formula; space group; system; method; result
Ru2Ir2CuAl3(10-10) surface; R-3m; t_film = 6.1 Å; r2SCAN meta-GGA; density of states within about 0.2 eV of the Fermi energy 0.876 states/eV per atom
MoNiAs(10-10) surface; P-62m; t_film = 5.2 Å; HSE06 hybrid DFT; WF 4.2 eV
HfWO4(110) surface; I41md; t_film = 9.6 Å; r2SCAN+D3(BJ)-ATM; surface energy 1.5 J/m^2
Pd5AuCu2; I4/mmm; neutral C interstitial, supercell of 32 atoms; r2SCAN meta-GGA; greatest distance moved by any host atom 0.117 angstrom